{"formula": "adsorbate-free hexagonal La2O3(0001)", "case": "etch step *OH + *OH → *O + H2O(g) (H2O forming from OH and a neighbouring OH; once the site has reacted with 2 HBr), 1.20 nm² supercell", "xc": "rev-vdW-DF2//r2SCAN+rVV10", "remark": "not checked against measurements; the initial surface may have a lower form", "net energy change of the reaction ending in isolated products [eV]": 1.42}
{"formula": "the reaction SiCl4* → SiCl3* + Cl* on Si-terminated tetragonal WSi2(112) precovered with 2.4 O per nm²", "case": "1.24 nm² cell", "xc": "harmonic transition-state theory on rev-vdW-DF2", "remark": "this method missed its lab check on clean surfaces' barriers; the layer has a lower arrangement that the search missed; counts from the reactant's rearranged layer; the top may be too high, as its layer is in a higher form than the reactant's", "log10 of the reactive sticking coefficient at 300 °C, neglecting site blocking by the layer": -7.3}
{"formula": "*CH3C(CH)OH → *CH3C(C)OH + *H over Ir(100)", "xc": "harmonic transition-state theory on r2SCAN+rVV10//rev-vdW-DF2", "remark": "the same calculation in rev-vdW-DF2 missed its lab check on barriers", "log10 of the forward rate constant in s⁻¹ at 200 °C": 8.1, "log10 of the forward rate constant in s⁻¹ at 300 °C": 9.1, "log10 of the forward rate constant in s⁻¹ at 400 °C": 9.8, "log10 of the reverse rate constant in s⁻¹ at 300 °C, per site at unit coverages": 0.9}
{"formula": "thallium-doped SiGe (F-43m) with a dopant concentration of 3.7×10²⁰ atoms/cm³ (1.56% of the silicon replaced)", "case": "ordered alloy supercell, periodic charge-neutral doping, pristine r2SCAN lattice constants, SOC not included", "xc": "LAK on r2SCAN geometries", "remark": "the same calculation in HSE06 missed its lab check", "conductivity effective mass of the undoped host with the same number of holes in the rigid-band model [mₑ]": 0.314, "unscreened plasma energy of the undoped host in the rigid-band approximation at the same hole concentration [eV]": 1.27}
{"formula": "amorphous-phase TiO2", "case": "one N2 molecule, at one cell's bottleneck, in a ring of 7 Ti and 7 O atoms, centred 1.51 Å from the nearest atom of the undisturbed glass, closest contact N to Ti 2.21 Å", "xc": "r2SCAN on r2SCAN+rVV10 geometries", "remark": "not checked against measurements; a learned potential made the glass; bonds of the glass change; a lower path may be missing", "ETS − E_gas for permeation (TS: highest point of the easiest path through the glass, gas: free-gas reference state) [eV]": 4.04, "bottleneck energy of the easiest diffusion path through the glass, relative to the most stable site [eV]": 2.61}
{"formula": "gaseous MnI(CO)3", "case": "name: tricarbonyliodomanganese", "xc": "binary-encounter-Bethe (BEB) theory on G0W0 levels//ωB97X-D3(BJ)", "remark": "not checked against measurements; a ground state's spin is unsure", "total EI cross section (70 eV) [Å²]": 16.8, "total EI cross section (100 eV) [Å²]": 17.0, "total EI cross section (200 eV) [Å²]": 14.4, "total EI cross section (500 eV) [Å²]": 8.93, "total EI cross section (1000 eV) [Å²]": 5.55}
{"formula": "isolated zinc adatom on the clean (0001) face of alpha-phase Al2O3", "xc": "PBEsol", "remark": "the same calculation in r2SCAN+rVV10 missed its lab check on barriers", "Ea for hopping along the fast-diffusion direction [eV]": 0.182}
{"formula": "unmodified tantalum (110)", "case": "ordered monolayer of the sulfonic acid C6H6O3S (R-SO3H → RSO3* + ½ H2, R = phenyl)", "xc": "rev-vdW-DF2", "remark": "not checked against measurements; a small difference, which magnifies errors; at one density or more, a packing with broken molecules is lower, so the layer may not last", "reaction energy per additional molecule as coverage goes from 4.35 to 5.21 nm⁻² (negative if favourable) [eV]": 0.3}
{"formula": "amorphous oxide of Ga and Zn in the atomic ratio 5:1", "case": "O atom (bonded to 3 Ga; 3.41 Å from the defect) at an O vacancy (charge 0; the missing O was bonded to 3 Ga; nearest metals Ga at 1.5 Å, Ga at 1.7 Å, Ga at 2.4 Å, Ga at 3.1 Å and Ga at 3.4 Å)", "xc": "LAK on r2SCAN geometries", "remark": "such values missed their lab check; a learned potential made the glass", "¹⁷O quadrupolar coupling constant C_Q [MHz]": 4.54}
{"formula": "reaction PtF6* → PtF5* + F* on Si-terminated PtSi(011) (axes b < a < c) precovered with 3.8 CH3 per nm²", "case": "1.58 nm² surface supercell", "xc": "harmonic transition-state theory on RPBE//rev-vdW-DF2", "remark": "an adsorbed state may be short-lived; it may split as it lands; no saddle, as the path falls straight to the products; may be too fast, as any rise to the separated fragments isn't counted; further bonds break past the saddle", "log10 of the forward rate constant in s⁻¹ at 200 °C": 11.2, "log10 of the forward rate constant in s⁻¹ at 300 °C": 11.5, "log10 of the forward rate constant in s⁻¹ at 400 °C": 11.7}
{"formula": "a-InGaZnO (In:Ga:Zn = 1:4:1)", "case": "O atom (neighbours Ga at 1.80 Å (which has 4 O), Zn at 1.94 Å (4 O), In at 2.09 Å (5 O)), quenched, defect-free, sample ID 5, 1 eV broadening applied, energy calibrant: measured ZnO peak", "xc": "r2SCAN with a full core hole", "remark": "such values missed their lab check; a learned potential made the glass", "leading-edge position of the O K-edge XAS at σ_abs = 0.25 Mb [eV]": 532.18, "O K-edge XAS centroid (528–548 eV) [eV]": 538.62, "position of the 1st of 3 absorption peaks at the O K edge [eV]": 534.4, "hν at the 2nd of 3 O K-edge absorption maxima [eV]": 538.1, "photon energy at the 3rd of 3 O K-edge absorption maxima [eV]": 540.8}
{"formula": "Pd2Al3", "sg": "P-3m1", "case": "free-standing 1.05 nm thick (11-20) film, 5 atomic layers", "xc": "PBEsol on rescaled r2SCAN geometries", "g(EF), electronic density of states per atom at the Fermi level [states/(eV atom)]": 0.333}
{"formula": "gas-phase ion-pair formation e⁻ + AlMe2(NC4H8) → AlMe2⁻ + NC4H8⁺ (rearranged) + e⁻", "case": "ligand: pyrrolidino", "xc": "PBE0-D3(BJ)//ωB97X-D3(BJ)", "remark": "not checked against measurements", "thermochemical threshold at 0 K [eV]": 8.32}
{"formula": "amorphous oxide of In and Ga in the atomic ratio 1:5", "case": "O atom (of a hydroxyl; neighbours Ga at 1.87 Å (which has 4 O), Ga at 2.29 Å (5 O); H at 0.969 Å; 0.97 Å from the defect) at interstitial H (charge -1; as a hydroxyl; nearest metals Ga at 2.4 Å, Ga at 2.6 Å, Ga at 2.7 Å, Ga at 2.7 Å and Ga at 2.8 Å)", "xc": "LAK ΔSCF on r2SCAN geometries", "remark": "a learned potential made the glass; metals trap two of the electrons, and in HSE06 such forms are almost never as stable as charge +1; without the cell's charged background, about 0.2 eV higher per unit of positive charge", "O 1s chemical shift in binding energy, referenced to the average of all O sites in the defect-free film [eV]": 1.29}
{"formula": "TiTaN2", "sg": "I41/amd", "case": "Re on Ti's site, an ordered alloy", "xc": "PBEsol on r2SCAN geometries", "remark": "not checked against measurements", "dissolution energy of Re with elemental bulk Re and Ti as reference states [eV]": 5.18}
{"formula": "a-InGaZnO (In:Ga:Zn = 5:1:6)", "case": "O atom (neighbours Zn at 1.90 Å (which has 3 O), Zn at 1.91 Å (3 O), Zn at 1.98 Å (5 O), In at 2.23 Å (5 O); 3.08 Å from the defect) at an O vacancy (charge +2; the missing O was bonded to 4 Zn; nearest metals Zn at 2.5 Å, Zn at 2.6 Å, Zn at 2.6 Å, Zn at 2.9 Å and Zn at 3.0 Å)", "xc": "LAK ΔSCF on r2SCAN geometries", "remark": "not checked against measurements; a learned potential made the glass; without the cell's charged background, about 0.2 eV higher per unit of positive charge", "O 1s chemical shift in binding energy, referenced to the average of all O sites in the defect-free film [eV]": 0.58}
{"formula": "Cu", "sg": "Fm-3m, cubic", "case": "Mo_Cu–Mo_Cu defect pair, 108-site supercell, pair separation 4.41 Å, lattice-site separation 4.37 Å, 2 common host neighbors", "xc": "r2SCAN", "excess relaxation volume of the pair over the two separated defects combined [Å^3]": -0.2, "largest shift in position of any host atom [Å]": 0.05, "partial charge on molybdenum from Bader analysis [e]": 0.55, "closest Mo-Cu contact [Å]": 2.56, "off-center displacement of Mo [Å]": 0.02}
{"formula": "Al1 Ir1", "sg": "Pm-3m, cubic", "case": "freestanding (111) thin film (t = 0.43 nm), 5-atomic-layer slab, Al termination on both surfaces, 300 K, current ∥ [10-1], atomic-sphere projection", "xc": "r2SCAN", "ballistic conductance projected onto layer 1 from the top (Al), normalised to the total [%]": 8.8, "ballistic conductance projected onto layer 3 from the top (Al), normalised to the total [%]": 6.9}
{"formula": "NiSi", "sg": "Pnma", "case": "randomly placed Sn atoms on Si sites, 3.1 per 100 lattice sites, or 6% of the Si sites", "xc": "PBEsol", "minimum Sn–Sn nearest-neighbor distance [Å]": 2.92, "shortest Sn–Si distance [Å]": 2.68, "shortest Sn–Ni distance [Å]": 2.39, "minimum Si–Si nearest-neighbor distance [Å]": 2.57, "shortest Si–Ni distance [Å]": 2.21, "minimum Ni–Ni nearest-neighbor distance [Å]": 2.48}
{"formula": "phosphorus-doped CdTe (F-43m) with a dopant concentration of 9.0×10²⁰ atoms/cm³ (6.25% of the tellurium replaced)", "case": "ordered doping with neutral centers, lattice parameters constrained to undoped r2SCAN+rVV10 values, excluding spin-orbit coupling", "xc": "TASK on r2SCAN geometries", "remark": "not checked against measurements", "free-hole density normalized to the dopant density (p/N_dop)": 1}
{"formula": "Mo1 Si2", "sg": "I4/mmm, tetragonal", "case": "native Mo interstitial", "xc": "r2SCAN + transition-state theory with r2SCAN vibrations", "remark": "this method missed its lab check on diffusion in compounds; its lowest form is Mo on Si's site plus Si interstitial; a lower path may exist", "log₁₀ of the defect's own diffusivity parallel to c (cm²/s, not multiplied by defect concentration) at 300 °C": -24.1}
{"formula": "hydroxyl-terminated beta-Ga2O3 (010) surface carrying 5.8 OH/nm² at terminal sites and 5.8 OH/nm² at bridging sites", "case": "surface Ga atom (bonded to 4 O, and to 2 O of the adsorbate; 1.9 Å below the adsorbate-free surface's top heavy atom) beside the adsorbed product of the step OH* + AcOH → OAc* + H2O, adsorption density 0.73 nm⁻²", "xc": "HSE06 ΔSCF on r2SCAN+rVV10 geometries", "remark": "its lab check passed, but had no case like this; its calibration, in a metal, may not carry over; the product may have lower forms", "Ga 2p3/2 core-level binding energy (CLBE, from the surface's pre-adsorption vacuum level, aligned to one measured peak) [eV]": 1122.74}
{"formula": "low quartz (SiO2)", "case": "defect pair of Hf at the Si position and a Na interstitial defect, M_tot = 0 μ_B at q = +1, M_tot = 1 μ_B at q = 0", "xc": "DD-r2SCAN", "remark": "one charge is never the lowest (negative U); such values missed their lab check", "vertical photoionization energy for electron emission from charge state 0 [eV]": 3.74, "vertical photoluminescence energy for hole capture at charge 0 [eV]": 6.84}
{"formula": "slab of Pca2_1 ZrO2(111) in contact on both sides with the (111) surface of short-circuited palladium electrodes", "case": "6 cation planes thick, fcc Pd strained to fit the film, abrupt single-domain model, polarization counted from cubic fluorite, at the interface that the polarization points away from", "xc": "r2SCAN+rVV10", "remark": "not checked against measurements", "d(outermost film cations–first electrode plane) [Å]": 2.96, "corrugation of the electrode plane nearest the film [Å]": 0.16, "net Bader charge on the half of the electrode adjacent to the interface [e/nm²]": 0.66, "avg. Bader charge, outermost film O [e]": -1.23, "maximum protrusion of film oxygen beyond the film's outermost cations [Å]": 1.07}